SiGe$_{3}$C (space group Imm2, #44) was studied in MACE-MPA-0 (machine-learned potential), where its frequency of the lowest Γ-point optical mode (negative values denote imaginary frequencies) equals 68.24 cm^-1.

PtAg$_{6}$ (space group I4/mmm, #139) was studied in EAM (force field), where its frequency of the lowest Γ-point optical mode (negative values denote imaginary frequencies) equals 42.14 cm^-1.

Within rVV10, C$_{12}$H$_{14}$MnN$_{4}$O$_{14}$ (space group P$\bar{1}$, #2) (under 1 GPa pressure) (remark: doubtful) is found to have a frequency of the lowest Γ-point optical mode (negative values denote imaginary frequencies) of 65.04 cm^-1.

InBi (space group P4/nmm) (+4.5% biaxial strain in the (100) plane, other dimensions held) was studied in DFT-r2SCAN, where its frequency of the lowest Γ-point optical mode (negative values denote imaginary frequencies) equals 30.73 cm^-1.

Within DFT-PBEsol, Rb$_{2}$Sn$_{2}$O$_{3}$ (space group R$\bar{3}$m, #166) is found to have a frequency of the lowest Γ-point optical mode (negative values denote imaginary frequencies) of 44.17 cm^-1.

Co$_{4}$RhVS$_{8}$ (space group R3m, #160) was studied in PET-OMat-S (machine-learned potential), where its frequency of the lowest Γ-point optical mode (negative values denote imaginary frequencies) equals 130.0 cm^-1.

Within DFT-HSE06, BaMgAl$_{3}$ (space group I$\bar{4}$m2, #119) is found to have a frequency of the lowest Γ-point optical mode (negative values denote imaginary frequencies) of 110.8 cm^-1.

Within PET-OMat-S (machine-learned potential), BaAuSn (space group Pnma) is found to have a frequency of the lowest Γ-point optical mode (negative values denote imaginary frequencies) of 34.68 cm^-1.

Within MACE-MPA-0 (machine-learned potential), ordered Ti$_{0.75}$Zr$_{0.25}$Ru (space group C2/m, #12) is found to have a frequency of the lowest Γ-point optical mode (negative values denote imaginary frequencies) of 97.42 cm^-1.

Within PET-OMat-S (machine-learned potential), Rh$_{3}$Ni$_{4}$ (space group C2/m, #12) is found to have a frequency of the lowest Γ-point optical mode (negative values denote imaginary frequencies) of 131.2 cm^-1.

Within DFT-PBEsol, CdGeTeO$_{6}$ (space group P312, #149) is found to have a frequency of the lowest Γ-point optical mode (negative values denote imaginary frequencies) of 123.8 cm^-1, a mean electronic dielectric constant ε$_{∞}$ of 4.184, a directionally averaged long-wavelength refractive index of 2.046 and a birefringence (n$_{e}$ − n$_{o}$) of -0.152.

K$_{2}$NbVS$_{4}$ (space group P$\bar{6}$m2, #187) was studied in DFT-r2SCAN, where its frequency of the lowest Γ-point optical mode (negative values denote imaginary frequencies) equals 57.90 cm^-1.

Nb$_{2}$AgO$_{6}$ (space group P$\bar{1}$, #2) was studied in PET-OMat-S (machine-learned potential), where its frequency of the lowest Γ-point optical mode (negative values denote imaginary frequencies) equals 91.81 cm^-1.

C$_{10}$H$_{6}$S$_{2}$ (space group P$\bar{1}$, #2) (under 1 GPa pressure) was studied in r2SCAN+D3(BJ), where its frequency of the lowest Γ-point optical mode (negative values denote imaginary frequencies) equals 44.28 cm^-1.

PtPdSi (space group P4/nmm) was studied in PET-OMAD-S (machine-learned potential), where its frequency of the lowest Γ-point optical mode (negative values denote imaginary frequencies) equals 35.88 cm^-1.

orthorhombic ordered GeS0.25Se0.25Te0.5 (space group Fmm2) was studied in PET-MAD-S 1.6 (machine-learned potential), where its frequency of the lowest Γ-point optical mode (negative values denote imaginary frequencies) equals -110.6 cm^-1.

Within DFT-PBEsol, Nb8Re (space group I4/mmm) is found to have a frequency of the lowest Γ-point optical mode (negative values denote imaginary frequencies) of 107.0 cm^-1.

Within MACE-MPA-0 (machine-learned potential), NbVPd6 (space group P-6m2) is found to have a frequency of the lowest Γ-point optical mode (negative values denote imaginary frequencies) of 61.90 cm^-1.

Within PET-OMAD-S (machine-learned potential), Ti$_{2}$ZrSiGe$_{5}$ (space group C2, #5) is found to have a frequency of the lowest Γ-point optical mode (negative values denote imaginary frequencies) of 84.19 cm^-1.

Within MACE-MPA-0 (machine-learned potential), AlB2-type chromium diboride is found to have a frequency of the lowest Γ-point optical mode (negative values denote imaginary frequencies) of 372.7 cm^-1.

Within DFT-PBEsol, Ta$_{3}$VNi$_{2}$ (space group Fmm2, #42) is found to have a frequency of the lowest Γ-point optical mode (negative values denote imaginary frequencies) of 90.69 cm^-1.

ScMn$_{2}$ (space group Fd$\bar{3}$m, #227) was studied in HISS (remark: doubtful), where its frequency of the lowest Γ-point optical mode (negative values denote imaginary frequencies) equals -49.50 cm^-1.

Within DFT-PBEsol, BaSrPb$_{2}$Se$_{4}$ (space group P2/m, #10) is found to have a frequency of the lowest Γ-point optical mode (negative values denote imaginary frequencies) of 39.67 cm^-1.

neptunium diantimonide (space group P4/nmm, #129) was studied in PET-OMat-S (machine-learned potential) (remark: not the ground state), where its frequency of the lowest Γ-point optical mode (negative values denote imaginary frequencies) equals 50.20 cm^-1.